First-principles data

* methylated amorphous SiO2 (a model of SiOCH), with 2.8 Si-CH3 and 1.4 OH per nm², reaction HCOOH → O2CH* + H* (by O-H scission, opening one of the surface's Si-O bonds), 1.45 nm² cell: HSE06-D3(BJ)//r2SCAN+rVV10 (remark: not checked against measurements; one patch of a glass that a learned potential made; the slab may have a lower form) reaction energy (from the separated reactants to the adsorbed products) 0.27 eV
* clean NiSi(010) (Pnma setting, b the shortest axis), O atom (bonded to H and C, and to Ni of the surface) of intact adsorbed CF3COOH, coverage 0.89 per nm²: RPBE ΔSCF on r2SCAN+rVV10 geometries (remark: not checked against measurements; the thin slab distorts; the surface is metastable, as it has a lower form; at best metastable, as a reacted form is lower) core-level O 1s binding-energy shift (relative to O bonded to H and C in gaseous CF3COOH, after adding the adsorbate-free surface's work function) -3.50 eV